Computed values

With r2SCAN molecular dynamics, we obtain for the recoil ejection of N from the surface of initially bare cubic TaN(100), then modified (N replaced by O: 5.2 per nm²) (outward normal impulse on the nitrogen atom, bound to the surface via 4 tantalum neighbors and recessed 2.38 Å from the highest atom, recoil energy 11.41 eV, one trajectory in a 0.77 nm² cell at 0 K) a force on N at 54.76 fs (positive back toward the surface) of 0.28 eV/Å, a force on N at 70.9 fs (positive back toward the surface) of 0.14 eV/Å, a force on N at 85.61 fs (positive back toward the surface) of 0.03 eV/Å and a force on N at 102.33 fs (positive back toward the surface) of 0.04 eV/Å.